Computed values

Compound & Symmetry & System & Method & Result \\
\hline
ordered Ga0.8Al0.2P & Imm2 & (001) in-plane biaxial strain of -3.6% & GGA-PBE & volume 20 Å3/atom \\
titanium monoaluminide & P-6m2 & (0001) in-plane biaxial strain of +2% & GGA-PBE & electronic DOS in a window of about ±0.2 eV centered on the Fermi energy 1.361 states/eV per atom; average Fermi velocity 2.800 10⁵ m/s; energy relative to the unstrained structure 6.708 meV per atom; mean in-plane stress (negative in compression) 3.455 GPa \\
ordered Hf0.25Zr0.5Ti0.25O2 & Cmm2 & (001) in-plane biaxial strain of +2.4% & GGA-PBEsol & energy relative to the unstrained structure 14.49 meV per atom; mean in-plane stress (negative in compression) 7.814 GPa \\
Li2TiMoO6 & R3 & - & AM05 & theoretical E_gap 3.1 eV \\